First-principles data

| crystal | system | method | remark | result |
|---|---|---|---|---|
| amorphous Al2O3 with 7.2 F per nm² | surface Al atom (bonded to F and 3 O, and to N of the adsorbate; 1.5 Å below the adsorbate-free surface's top heavy atom) beside intact adsorbed SiMe3(NMe2), coverage 0.90 per nm² | PBEsol ΔSCF on r2SCAN+rVV10 geometries | its lab check passed, but had no case like this; one small patch, and a learned potential made the glass; the surface is metastable, as it has a lower form; its calibration, in a metal, may not carry over; a bond of the surface opens | Al 2p3/2 binding energy (referenced to the vacuum level of the adsorbate-free surface, calibrated to one measured line) 81.39 eV |
| pristine NiAl (110) facet | surface Al atom (bonded to 6 Ni and 4 Al, and to Cl of the adsorbate; level with the adsorbate-free surface's top heavy atom) beside adsorbed atomic Cl, θ = 1.08 nm⁻² | r2SCAN ΔSCF on r2SCAN+rVV10 geometries | its lab check passed, but had no case like this; its calibration, in a metal, may not carry over | Al 2p3/2 core-level binding energy (CLBE, Fermi-level reference, aligned to one measured peak) 72.88 eV |
| pristine AlN (10-10) facet | surface Al atom (bonded to 4 N, and to Ga of the adsorbate; 1.0 Å below the adsorbate-free surface's top heavy atom) beside reacted GaMe3 (split into CH3Ga (on Al and N) and 2 × CH3 (on Al)), θ = 1.08 nm⁻² | HSE06 ΔSCF on r2SCAN+rVV10 geometries | its lab check passed, but had no case like this; its calibration, in a metal, may not carry over; other products may be lower | Al 2p3/2 binding energy (referenced to the vacuum level of the adsorbate-free surface, calibrated to one measured line) 77.44 eV |
| non-crystalline SiO2 carrying 4.1 Si-CH3 terminations per nm² of surface | Al atom (bonded to 3 C, and to O of the surface) of intact adsorbed AlEt3, θ = 0.69 nm⁻² | PBEsol ΔSCF on r2SCAN+rVV10 geometries | its lab check passed, but had no case like this; one small patch, and a learned potential made the glass; its calibration, in a metal, may not carry over; at best metastable, as a reacted form is lower | Al 2p3/2 binding energy (referenced to the vacuum level of the adsorbate-free surface, calibrated to one measured line) 76.89 eV |
| pristine RuAl (110) facet | surface Al atom (bonded to 6 Ru and Al, and to O of the adsorbate; 0.2 Å above the adsorbate-free surface's top heavy atom) beside reacted RuO4 (split into O2Ru (on Al and Ru) and 2 × O (on Al and Ru)), θ = 1.00 nm⁻² | RPBE ΔSCF on r2SCAN+rVV10 geometries | its lab check passed, but had no case like this; its calibration, in a metal, may not carry over; other products may be lower | Al 2p3/2 core-level binding energy (CLBE, Fermi-level reference, aligned to one measured peak) 72.18 eV |
| pristine Ru(0001) | Al atom (bonded to 3 C, and to 3 Ru of the surface) of intact adsorbed AlEt3, θ = 0.99 nm⁻² | r2SCAN ΔSCF on r2SCAN+rVV10 geometries | its lab check passed, but had no case like this; partly dissociated, with a bond stretched by over 18%; its calibration, in a metal, may not carry over | Al 2p3/2 core-level binding energy (CLBE, Fermi-level reference, aligned to one measured peak) 72.70 eV |
| pristine Cu(111) | Al atom (bonded to 3 C, and to 3 Cu of the surface) of intact adsorbed AlMe3, θ = 1.14 nm⁻² | RPBE ΔSCF on r2SCAN+rVV10 geometries | its lab check passed, but had no case like this; its calibration, in a metal, may not carry over | Al 2p3/2 core-level binding energy (CLBE, Fermi-level reference, aligned to one measured peak) 72.34 eV |
| pristine Al(111) | surface Al atom (bonded to 7 Al, and to 2 O of the adsorbate; 0.1 Å above the adsorbate-free surface's top heavy atom; one of 2 alike) beside reacted O3 (split into 3 × O (on Al)), θ = 0.91 nm⁻² | r2SCAN ΔSCF on r2SCAN+rVV10 geometries | its lab check passed, but had no case like this; other products may be lower | Al 2p3/2 core-level binding energy (CLBE, Fermi-level reference, aligned to one measured peak) 73.57 eV; Al 2p3/2 binding energy shift relative to the substrate peak 0.92 eV; initial-state term of ΔEB(Al 2p3/2) relative to the substrate line 0.51 eV; relaxation contribution to the Al 2p3/2 chemical shift with respect to the substrate peak 0.41 eV |